## anatase-phase TiO₂ in which 2 Sc and 1 Mo replace Ti atoms in a cell of 8 formula units, lowest arrangement found, stress-free, space group Cm
GGA-PBEsol results
remark: not checked against measurements
lowest zone-center optical phonon (24-atom cell, no LO-TO splitting): 33 cm-1
highest zone-center optical phonon (24-atom cell, no LO-TO splitting): 859 cm-1

## anatase TiO2 with 3 Si for Ti in 8 formula units, one quasi-random cell, stress-free, space group P2
GGA-PBEsol results
remark: not checked against measurements
lowest zone-center optical phonon (24-atom cell, no LO-TO splitting): 82 cm-1
highest zone-center optical phonon (24-atom cell, no LO-TO splitting): 869 cm-1

## NaCl-type MgO with 4 Be substituted for Mg per 16 formula units, lowest arrangement found, stress-free, space group Pmn21
GGA-PBEsol results
remark: not checked against measurements
lowest zone-center optical phonon (32-atom cell, no LO-TO splitting): 182 cm-1
highest zone-center optical phonon (32-atom cell, no LO-TO splitting): 906 cm-1

## rutile TiO2, (001) film strained 25% of the way to the lattice of WO2, space group I-4
GGA-PBEsol results
remark: not checked against measurements
lowest zone-center optical phonon (24-atom cell, no LO-TO splitting): 21 cm-1
highest zone-center optical phonon (24-atom cell, no LO-TO splitting): 775 cm-1

## rutile TiO2 with 2 Al for Ti and 1 O vacancy in 8 formula units, lowest arrangement found, (110) film at 0% biaxial strain, space group Cm
GGA-PBEsol results
remark: not checked against measurements
lowest zone-center optical phonon (23-atom cell, no LO-TO splitting): 93 cm-1
highest zone-center optical phonon (23-atom cell, no LO-TO splitting): 851 cm-1

## Zr-substituted anatase TiO₂ (4 Zr on Ti sites per 8 formula units), one quasi-random cell, stress-free, space group P21
GGA-PBEsol results
remark: not checked against measurements
lowest zone-center optical phonon (24-atom cell, no LO-TO splitting): 42 cm-1
highest zone-center optical phonon (24-atom cell, no LO-TO splitting): 824 cm-1

## TiO₂ with a rutile-type crystal structure, (100) film at +2% biaxial strain, space group Pnn2
GGA-PBEsol results
remark: not checked against measurements
lowest zone-center optical phonon (24-atom cell, no LO-TO splitting): 51 cm-1
highest zone-center optical phonon (24-atom cell, no LO-TO splitting): 792 cm-1

## rutile TiO2 with 2 Al for Ti and 1 O vacancy in 16 formula units, lowest arrangement found, (110) film at 0% biaxial strain, space group Cm
GGA-PBEsol results
remark: not checked against measurements; for one orientation of the dopants
lowest zone-center optical phonon (47-atom cell, no LO-TO splitting): 65 cm-1
highest zone-center optical phonon (47-atom cell, no LO-TO splitting): 883 cm-1

## layered Ruddlesden-Popper perovskite Sr₂TiO₄, (001) film at -1% biaxial strain, space group I4/mmm
GGA-PBEsol results
remark: not checked against measurements
lowest zone-center optical phonon (28-atom cell, no LO-TO splitting): 72 cm-1
highest zone-center optical phonon (28-atom cell, no LO-TO splitting): 846 cm-1

## Al-substituted SrTiO₃ perovskite (2 Al replacing Ti, 1 O vacancy, 8-f.u. cell), lowest arrangement found, stress-free, space group Amm2
GGA-PBEsol results
remark: not checked against measurements
lowest zone-center optical phonon (39-atom cell, no LO-TO splitting): 24 cm-1
highest zone-center optical phonon (39-atom cell, no LO-TO splitting): 898 cm-1